Simulation summary

Crystal & Case & Functional & Remark & Interatomic distance from the attacked Sr center to the leaving-group O [Å] & Sr(attacked)–O(molecule) distance [Å] & Distance d(O–H) between the molecule's O and the H being transferred [Å] & d(O_leaving–H_transferred) [Å] \\
\hline
non-crystalline SrTiO3 & reaction Sr-O + H2O → Sr-OH + H-O of one molecule with one Sr-O bond, at one 2.76 Å bond picked for a low transition state, with the attacked Sr bonded to 7 O, and the leaving O to 2 Ti and 2 Sr at angles of 93°, 95° and 135° to the bond, with the molecule beside it, before it reacts & r2SCAN+rVV10 & a learned potential made the glass; other bonds change too & 2.74 & 2.94 & 0.99 & 1.89 \\